AgIn₅Te₈ (P4̄2m, tetragonal) (temp. 300 K) was studied in r²SCAN+rVV10, where its size of cubic forces relative to harmonic forces in per cent for classical thermal motion equals 21, its four-phonon percentage of the total scattering rate of heat-carrying phonons equals 18 and its coherence contribution to lattice thermal conductivity in percent equals 5.

CB electrons in tetragonal SrHfO₃ was studied in r²SCAN with spin–orbit coupling, where its largest ratio of power factor to scattering time at 300 K equals 7.6 ×10¹⁰ W/(m K² s), its largest ratio of power factor to scattering time at 600 K equals 26 ×10¹⁰ W/(m K² s) and its largest ratio of power factor to scattering time at 900 K equals 53 ×10¹⁰ W/(m K² s).

orthorhombic WO₃ (Pbcn, orthorhombic) was studied in r2SCAN meta-GGA (remark: has imaginary modes; without LO-TO splitting), where its maximum zone-center phonon frequency (no LO-TO splitting) equals 1077 cm-1.

SiSeS (Ima2, orthorhombic) was studied in r²SCAN and r²SCAN+rVV10 (remark: signs depend on the cell's orientation), where its r42 (electronic contribution) equals -0.30 pm/V, its r23 (electronic contribution) equals -0.28 pm/V, its r33 (electronic contribution) equals 0.17 pm/V, its r13 (electronic contribution) equals 0.05 pm/V and its r51 (electronic contribution) equals 0.07 pm/V.